DFT results

We ran DFT-r2SCAN on Ga2 Y1 Zn3 in C2/m, #12 and found that its calculated energy gap is 0.00 eV.

When CaRhAs2 in P4/nmm is calculated with DFT-r2SCAN, the ρ × λ (worst axis) is 112 ×10⁻¹⁶ Ω m².

We ran DFT-r2SCAN on Ag1 Pd1 Sn2 Sr1 in I-4m2, #119 and found that its Sr-site Vzz is -0.37 ×10²¹ V/m², its Sr-site field-gradient asymmetry parameter is 0.00, its magnitude of e²qQ/h at the Sr site is 2.74 MHz, its highest nuclear quadrupole resonance frequency of strontium is 0.456 MHz, its Pd-site Vzz is 0.96 ×10²¹ V/m² and its Pd-site field-gradient asymmetry parameter is 0.00.

When Ga1 Mg1 Zn3 in P21/m, #11 is calculated with DFT-r2SCAN, the density of states at the Fermi level is 0.21 per eV per atom.

When Ge1 Pt2 Si1 in Pmc21, #26 is calculated with DFT-r2SCAN, the Re εr at 633 nm wavelength is 9.1 and the optical dielectric constant (imaginary part, 633 nm) is 17.

When Li2PaNpO6 in R-3 is calculated with DFT-HSE06, the calculated energy gap is 2.92 eV.

We ran DFT-HSE06 on MnH2I5 in P1 and found that its calculated smallest direct gap is 0.91 eV.

When Ca1 La2 Se4 in Fd-3m, #227 is calculated with r2SCAN+rVV10, the atomic volume is 34.0 Å³ per atom.

We ran DFT-r2SCAN on Pt1 Sc2 Y1 in Immm, #71 and found that its ρ × λ (worst axis) is 13.4 ×10⁻¹⁶ Ω m².

We ran r2SCAN+rVV10 on RbTlMnSe2 in C2/m and found that its effective mass of electrons is 0.66 m₀.

We ran DFT-r2SCAN on B2 Nd3 Ni13 in P6/mmm, #191 and found that its density of states at the Fermi level is 0.52 per eV per atom.

We ran r2SCAN+rVV10 on Cl18 Pa1 Ta6 in R-3, #148 and found that its abs(m_spin) on Pa (SOC) is 0.86 Bohr magnetons and its net spin magnetisation including spin-orbit coupling is 0.93 μB per formula unit.

We ran DFT-r2SCAN on Ag2 S6 Ta1 V2 in P-1, #2 and found that its elastic stiffness C44 is 10.9 GPa, its elastic stiffness C55 is 8.9 GPa, its elastic stiffness C66 is 43.8 GPa, its elastic stiffness C14 is 6.1 GPa, its elastic stiffness C15 is -3.1 GPa and its elastic stiffness C16 is 7.3 GPa.

We ran r2SCAN+rVV10 on C13H9ClF5N in Pc, #7 and found that its E above hull is 315 meV per atom, its cohesive energy (E_coh) is 4.95 eV per atom and its ρ is 1.62 g/cm3.

When Hf2 P2 Sc1 in P4/mbm, #127 is calculated with DFT-r2SCAN, the calculated energy gap is 0.00 eV.

When Y2GeCl2 in P-3m1 is calculated with r2SCAN+rVV10 shifted to the HSE06 gap, the calculated onset–gap separation (E_onset − E_gap) is 0.54 eV, the E_onset (direct absorption, α = 10/μm) is 1.06 eV, the direct contribution to the absorption coefficient at 589 nm is 38 per μm and the ideal solar conversion efficiency of a 0.5 micron thick PV cell without phonon-assisted absorption is 8.4 %.